formula, space group, method, result
LaRh2Si2, No. 139, r²SCAN, number of 5d electrons per lanthanum atom in filled states 2.2; centroid of the occupied La 5d PDOS (E_F = 0) -2.96 eV; number of 4f electrons per lanthanum atom in filled states 0.2; centroid of the occupied La 4f PDOS (E_F = 0) -2.33 eV; number of 4d electrons per rhodium atom in filled states 8.3; centroid of the occupied Rh 4d PDOS (E_F = 0) -3.44 eV
InPuVCl6, No. 163, r2SCAN+U+rVV10, formation energy relative to the convex hull 66 meV atom⁻¹; volumetric mass density 3.88 g cm⁻³; heat of formation with spin-orbit effects included -1.755 eV/atom
SrCaZnP2, No. 36, r²SCAN, rigidity modulus 29.8 GPa; E-modulus 73.4 GPa; lateral contraction ratio ν 0.23; volumetric mass density 3.46 g cm⁻³; bulk modulus B 43.4 GPa; universal anisotropy index A^U 0.92
Rb4Hg2O, No. 12, r²SCAN, "optical dielectric constant (real part, 633 nm) 0.81; optical dielectric constant (imaginary part, 633 nm) 3.2"